* monoclinic HfO2 in P21/c, F on O's site next to Lu on Hf's site, charge 0, on the O site with 3 Hf at 2.04 to 2.14 Å, atom: F with 2 Hf at 2.11 to 2.25 Å, 1 Lu at 2.22 Å and 3 O at 2.50 to 2.74 Å, part of the defect: PBEsol ΔSCF on r²SCAN geometries (remark: such values missed their lab check, which had only other elements) F 1s BE shift referenced to the fluorine-on-oxygen defect with charge +1 -0.31 eV